Calculated properties

CuZnBa [P-6m2] (cell parameters taken from BaAuCu) was studied in r²SCAN+D3(BJ)-ATM, where its density of states within about 0.2 eV of the Fermi level equals 0.667 states/eV per atom, its mean Fermi velocity equals 5.335 10⁵ m/s, its Drude plasma energy (mean over directions) equals 4.990 eV, its Drude plasma energy (in the basal plane) equals 5.308 eV, its resistivity times mean free path, ρλ (mean over directions) equals 13.09 10⁻¹⁶ Ω m² and its resistivity times mean free path, ρλ (in the basal plane) equals 12.34 10⁻¹⁶ Ω m². hcp Cd [P63/mmc] (-1.5% [11-20] uniaxial strain) was studied in DFT (LDA), where its density of states within about 0.2 eV of the Fermi level equals 0.250 states/eV per atom, its Drude plasma energy (mean over directions) equals 8.128 eV, its resistivity times mean free path, ρλ (mean over directions) equals 11.52 10⁻¹⁶ Ω m² and its uniaxial stress, positive in tension equals -1.119 GPa. Within DFT-PBEsol, W2MoSnC4 [P3m1] is found to have a density of states within about 0.2 eV of the Fermi level of 0.322 states/eV per atom. Zr2ZnN [R3m] (cell parameters taken from MgZr2N) was studied in DFT-HSE06, where its density of states within about 0.2 eV of the Fermi level equals 0.468 states/eV per atom and its mean Fermi velocity equals 4.180 10⁵ m/s. CaGa4 [I4/mmm] was studied in vdW-DF, where its density of states within about 0.2 eV of the Fermi level equals 0.227 states/eV per atom. Within DFT (LDA), VSi [P213] is found to have a density of states within about 0.2 eV of the Fermi level of 0.511 states/eV per atom. WTi5 [P-1] was studied in DFT-HSE06, where its density of states within about 0.2 eV of the Fermi level equals 0.750 states/eV per atom. Within DFT-PBEsol, PdRuP [F-43m] is found to have a density of states within about 0.2 eV of the Fermi level of 0.393 states/eV per atom, a mean Fermi velocity of 7.155 10⁵ m/s, a shear modulus (Hill average) of 93.14 GPa, a Young's modulus (Hill average) of 246.9 GPa, an elastic constant C11 of 466.9 GPa and an elastic constant C12 of 120.7 GPa.